Calculated properties

formula	system	method	remark	result
am-Al2O3 with a surface F concentration of 7.2 at./nm²	O atom (bonded to H and C; donating an H bond to O) of intact adsorbed hexafluoroacetylacetone (enol), θ = 0.90 nm⁻²	r2SCAN ΔSCF on r2SCAN+rVV10 geometries	its lab check passed, but had no case like this; one small patch, and a learned potential made the glass; the surface is metastable, as it has a lower form	O 1s binding energy (referenced to the vacuum level of the adsorbate-free surface, calibrated to one measured line) 540.57 eV; O 1s BE shift from the substrate signal 2.86 eV; O 1s initial-state shift vs. the substrate line 2.51 eV; final-state contribution to the O 1s core-level shift relative to the substrate peak 0.35 eV
clean Cu(111)	O atom (in C10H14CuO4; bonded to C and Cu; one of 2 alike) of the adsorbed product of the step Cu(acac)2 → Cu(acac)* + acac*, θ = 1.14 nm⁻²	RPBE ΔSCF on r2SCAN+rVV10 geometries	its lab check passed, but had no case like this; the product may have lower forms	EB(O 1s) (EF = 0, calibrated to one experimental line) 530.88 eV
(001)-oriented monoclinic ZrO2 after surface hydroxylation (7.5 × 10¹⁴ OH/cm² in bridging sites)	surface O atom (bonded to 2 Zr, and to Al of the adsorbate; accepting an H bond from O; 0.2 Å below the adsorbate-free surface's top heavy atom) beside the adsorbed product of the step O-H* + AlEt3 → O-AlEt2* + C2H6, θ = 0.93 nm⁻²	r2SCAN ΔSCF on r2SCAN+rVV10 geometries	its lab check passed, but had no case like this; the product may have lower forms	O 1s binding energy (referenced to the vacuum level of the adsorbate-free surface, calibrated to one measured line) 535.23 eV; O 1s BE shift from the substrate signal 0.21 eV; O 1s initial-state shift vs. the substrate line -0.16 eV; final-state contribution to the O 1s core-level shift relative to the substrate peak 0.37 eV
hydroxylated wurtzite ZnO(0001) with a bridging OH density of 5.6 × 10¹⁴ cm⁻²	O atom (in C2H7O3Sn; bonded to C and Sn, and to Zn of the surface) of the adsorbed product of the step O-Sn(OMe)3* + H2O → O-Sn(OH)(OMe)2* + MeOH (earlier: Sn(OMe)4 monomer binds at O-H and loses OMe as MeOH), θ = 0.92 nm⁻²	HSE06 ΔSCF on r2SCAN+rVV10 geometries	its lab check passed, but had no case like this; the slab has an unscreened polarization field; the slab's own field lowers the top's lines by roughly 0.2 eV against the substrate's; the product may have lower forms	O 1s binding energy (referenced to the vacuum level of the adsorbate-free surface, calibrated to one measured line) 534.88 eV; O 1s BE shift from the substrate signal 1.77 eV
hydroxylated monoclinic HfO2(-111), with 2.3 terminal OH and 2.3 bridging OH per nm²	surface O atom (bonded to Hf, and to Ta of the adsorbate; accepting an H bond from O; level with the adsorbate-free surface's top heavy atom) beside the adsorbed product of the step O-Ta(NtBu)(NEt2)2* + H2O → O-Ta(NtBu)(NEt2)(OH)* + HNEt2 (earlier: Ta(NtBu)(NEt2)3 binds at O-H and loses NEt2 as HNEt2), coverage 0.76 per nm²	PBEsol ΔSCF on r2SCAN+rVV10 geometries	its lab check passed, but had no case like this; the product may have lower forms	O 1s binding energy (referenced to the vacuum level of the adsorbate-free surface, calibrated to one measured line) 535.64 eV; O 1s BE shift from the substrate signal 0.30 eV
dried amorphous SiO2 surface with strained, exposed Si and a free OH density of 1.4 nm⁻²	surface O atom (bonded to 2 Si, and to Sn of the adsorbate; 0.7 Å below the adsorbate-free surface's top heavy atom) beside intact adsorbed Sn(NMe2)4, θ = 0.69 nm⁻²	PBEsol ΔSCF on r2SCAN+rVV10 geometries	its lab check passed, but had no case like this; one small patch, and a learned potential made the glass; the surface is metastable, as it has a lower form	O 1s binding energy (referenced to the vacuum level of the adsorbate-free surface, calibrated to one measured line) 537.16 eV; O 1s BE shift from the substrate signal -1.02 eV
hydroxyl-terminated bixbyite Y2O3(111) with 3.1 bridging OH groups per square nanometer	O atom (in C5H7O2; bonded to C, and to Y of the surface; accepting an H bond from O) of reacted acetylacetone (enol) (split into C5H7O2 (on Y) and H (on O)), θ = 0.52 nm⁻²	r2SCAN ΔSCF on r2SCAN+rVV10 geometries	its lab check passed, but had no case like this; other products may be lower	O 1s binding energy (referenced to the vacuum level of the adsorbate-free surface, calibrated to one measured line) 535.73 eV; O 1s BE shift from the substrate signal 2.84 eV; O 1s initial-state shift vs. the substrate line 1.98 eV; final-state contribution to the O 1s core-level shift relative to the substrate peak 0.86 eV
clean (101)-oriented anatase-type TiO2 surface	O atom (bonded to C; one of 4 alike) of intact adsorbed Mo(CO)6, θ = 0.86 nm⁻²	PBEsol ΔSCF on r2SCAN+rVV10 geometries	its lab check passed, but had no case like this	O 1s binding energy (referenced to the vacuum level of the adsorbate-free surface, calibrated to one measured line) 539.43 eV; O 1s BE shift from the substrate signal 3.76 eV
bare rutile-phase SnO2 (110) substrate	O atom (in C5H7O2; bonded to C, and to Sn of the surface; one of 2 alike) of reacted acetylacetone (enol) (split into C5H7O2 (on Sn) and H (on O)), θ = 0.78 nm⁻²	PBEsol ΔSCF on r2SCAN+rVV10 geometries	its lab check passed, but had no case like this; other products may be lower	O 1s binding energy (referenced to the vacuum level of the adsorbate-free surface, calibrated to one measured line) 537.61 eV; O 1s BE shift from the substrate signal 0.79 eV
monoclinic HfO2(001) sandwiched between TaN(001) electrodes	O atom (bonded to 4 Hf at 2.12 to 2.21 Å; 2.6 Å from the defect's centre; 4.6 Å into the monoclinic HfO2(001) from the electrode's outer plane) at an O vacancy (2.0 Å into the monoclinic HfO2(001) from the electrode's outer plane) in a stack	r2SCAN ΔSCF	atoms' shifts narrowly missed their lab check; one small model of the interface; the stack has a lower, rebuilt form; atoms move off their sites; the oxide's binding energies are probably too high	O 1s core-electron binding energy (CEBE) from the Fermi level, with one-line calibration to experiment 532.29 eV
bare Mo(110)	O atom (bonded to C, and to 2 Mo of the surface; one of 2 alike) of intact adsorbed dicobalt hexacarbonyl tert-butylacetylene, coverage 0.65 per nm²	r2SCAN ΔSCF on r2SCAN+rVV10 geometries	its lab check passed, but had no case like this; partly dissociated, with a bond stretched by over 18%	EB(O 1s) (EF = 0, calibrated to one experimental line) 531.26 eV
Ge(100)-(2×1) with every dimer capped by one OH and one H, the OH groups aligned on one side of the row	surface O atom (bonded to Ge, and to In of the adsorbate; level with the adsorbate-free surface's top heavy atom) beside the adsorbed product of the step O-H* + InMe3 → O-InMe2* + CH4, θ = 0.78 nm⁻²	PBEsol ΔSCF on r2SCAN+rVV10 geometries	its lab check passed, but had no case like this; the product may have lower forms	O 1s binding energy (referenced to the vacuum level of the adsorbate-free surface, calibrated to one measured line) 534.05 eV
clean, dimerized Si0.5Ge0.5(100) with p(2x2) dimer buckling	O atom (in C4H10AlO; bonded to C and Al, and to Si of the surface) of reacted AlMe2(OiPr) (split into C4H10AlO (on Ge and Si) and CH3 (on Si)), θ = 0.82 nm⁻²	r2SCAN ΔSCF on r2SCAN+rVV10 geometries	its lab check passed, but had no case like this; one random arrangement of the alloy; other products may be lower	O 1s binding energy (referenced to the vacuum level of the adsorbate-free surface, calibrated to one measured line) 538.06 eV
amorphous HfO2 between W(110) electrodes with 6.2 more O per nm²	O atom (bonded to 4 Hf at 2.08 to 2.50 Å; 2.6 Å from the defect's centre; 3.7 Å into the amorphous HfO2 from the electrode's outer plane) at interstitial O (1.4 Å outside the electrode's outer plane) in a stack	LAK ΔSCF on r2SCAN geometries	atoms' shifts narrowly missed their lab check; one small model of the interface; the stack has a lower, rebuilt form; the oxide's binding energies are probably too high	O 1s core-electron binding energy (CEBE) from the Fermi level, with one-line calibration to experiment 531.41 eV
hydroxyl-covered β-Ga2O3(010) slab with 5.8 terminal and 5.8 bridging OH per nm² of surface	O atom (in C4H10GaO; bonded to C and Ga, and to Ga of the surface; accepting an H bond from O) of the adsorbed product of the step O-GaEt2* + N2O → O-GaEt(OEt)* + N2 (earlier: GaEt3 binds at O-H and loses Et as C2H6), θ = 0.73 nm⁻²	r2SCAN ΔSCF on r2SCAN+rVV10 geometries	its lab check passed, but had no case like this; the product may have lower forms	O 1s binding energy (referenced to the vacuum level of the adsorbate-free surface, calibrated to one measured line) 536.87 eV; O 1s BE shift from the substrate signal 1.13 eV; O 1s initial-state shift vs. the substrate line 0.74 eV; final-state contribution to the O 1s core-level shift relative to the substrate peak 0.39 eV
hydroxyl-covered hexagonal La2O3(0001) bearing 10.0 OH groups per square nanometer	surface O atom (bonded to 2 La, and to Si of the adsorbate; 0.1 Å above the adsorbate-free surface's top heavy atom) beside reacted SiHCl3 (split into Cl2HSi (on O) and Cl (on La)), θ = 0.83 nm⁻²	r2SCAN ΔSCF on r2SCAN+rVV10 geometries	its lab check passed, but had no case like this; one of several forms of this termination; the surface is metastable, as it has a lower form; other products may be lower; a little less sure, as it converged slowly	O 1s binding energy (referenced to the vacuum level of the adsorbate-free surface, calibrated to one measured line) 534.51 eV
OH-terminated amorphous Ta2O5 (4.7 OH nm⁻²)	surface O atom (bonded to 2 Ta, and to Al of the adsorbate; 2.5 Å below the adsorbate-free surface's top heavy atom) beside the adsorbed product of the step O-H* + O-AlEt2* → (O)2AlEt* + C2H6 (earlier: AlEt3 monomer binds at O-H and loses Et as C2H6), θ = 0.79 nm⁻²	PBEsol ΔSCF on r2SCAN+rVV10 geometries	its lab check passed, but had no case like this; one small patch, and a learned potential made the glass; the surface is metastable, as it has a lower form; the product may have lower forms	O 1s binding energy (referenced to the vacuum level of the adsorbate-free surface, calibrated to one measured line) 536.04 eV; O 1s BE shift from the substrate signal 0.70 eV
clean W(110)	O atom (in C5H7CuO2; bonded to C and Cu, and to W of the surface) of the adsorbed product of the step Cu(acac)2 → Cu(acac)* + acac*, θ = 0.88 nm⁻²	RPBE ΔSCF on r2SCAN+rVV10 geometries	its lab check passed, but had no case like this; the product may have lower forms	EB(O 1s) (EF = 0, calibrated to one experimental line) 530.84 eV
Cl-terminated Si(100)-(2×1) (one Cl per dimer atom)	O atom (in C4H12O4Ti; bonded to C and Ti, and to Si of the surface) of reacted Ti(OMe)4 (turned into C4H12ClO4Ti (with Cl from the slab, on Si)), θ = 0.85 nm⁻²	PBEsol ΔSCF on r2SCAN+rVV10 geometries	its lab check passed, but had no case like this; other products may be lower	O 1s binding energy (referenced to the vacuum level of the adsorbate-free surface, calibrated to one measured line) 537.79 eV
clean Ti(0001)	O atom (in CH3O; bonded to C, and to 3 Ti of the surface) of reacted MeOH (split into CH3O (on Ti) and H (on Ti)), θ = 0.84 nm⁻²	PBEsol ΔSCF on r2SCAN+rVV10 geometries	its lab check passed, but had no case like this; other products may be lower	EB(O 1s) (EF = 0, calibrated to one experimental line) 532.54 eV
In2O3(111) (bixbyite, clean surface)	surface O atom (bonded to 2 In, and to Si of the adsorbate; 0.2 Å above the adsorbate-free surface's top heavy atom) beside reacted SiCl4 (split into Cl3Si (on O) and Cl (on In)), θ = 0.56 nm⁻²	r2SCAN ΔSCF on r2SCAN+rVV10 geometries	its lab check passed, but had no case like this; other products may be lower	O 1s binding energy (referenced to the vacuum level of the adsorbate-free surface, calibrated to one measured line) 536.82 eV; O 1s BE shift from the substrate signal 1.88 eV; O 1s initial-state shift vs. the substrate line 1.07 eV; final-state contribution to the O 1s core-level shift relative to the substrate peak 0.81 eV
bare In0.5Ga0.5As(110) surface	O atom (bonded to H and C; donating an H bond to O) of intact adsorbed acetylacetone (enol), θ = 0.69 nm⁻²	PBEsol ΔSCF on r2SCAN+rVV10 geometries	its lab check passed, but had no case like this; the alloy is an ordered stand-in; less sure, as electrons probably drifted into a level that the hole pulls down	O 1s binding energy (referenced to the vacuum level of the adsorbate-free surface, calibrated to one measured line) 538.43 eV
clean Pt(111)	O atom (in CO; bonded to C) of the adsorbed product of the step CoCp(CO)2 → Co(C5H5)(CO)* + CO*, θ = 0.94 nm⁻²	r2SCAN ΔSCF on r2SCAN+rVV10 geometries	its lab check passed, but had no case like this; not fully relaxed in its magnetic state; the product may have lower forms	EB(O 1s) (EF = 0, calibrated to one experimental line) 531.03 eV